With ωB97M-V//PBE0-D3(BJ), we obtain for the gas-phase reaction Zr(NMe2)3(O2CH) → Zr(NMe2)3 + O2CH (remark: not checked against measurements; the functionals disagree widely) a bond dissociation enthalpy at 298 K of 558.0 kJ/mol, a Gibbs energy of reaction at 298 K and 1 bar of 506 kJ/mol, a Gibbs energy of reaction at 500 K and 1 bar of 469 kJ/mol and a Gibbs energy of reaction at 700 K and 1 bar of 432 kJ/mol.
Calculations on HF2⁻-induced splitting of Si(CH3)(NH2)2-NHSiH3 (SiCN model cluster) at its Si–N bond under aqueous conditions (extra explicit waters: 3, etchant: 1 M, mechanism: associative) with PBE0-D3(BJ)/SMD//B3LYP-D4 (remark: this method missed its lab check) yield a Gibbs energy of the reactant complex relative to the separated reactants (25 °C) of 16.4 kJ/mol, a Gibbs energy of the first transition state relative to the separated reactants (Si-F forms, 25 °C) of 40.7 kJ/mol, a Gibbs energy of the first intermediate relative to the separated reactants (adduct, 25 °C) of -18.6 kJ/mol, a Gibbs energy of the second intermediate relative to the separated reactants (adduct, 25 °C) of 52.2 kJ/mol, a Gibbs energy of the third intermediate relative to the separated reactants (adduct, 25 °C) of 15.7 kJ/mol and a Gibbs energy of the fourth transition state relative to the separated reactants (Si-N breaks, 25 °C) of 25.6 kJ/mol.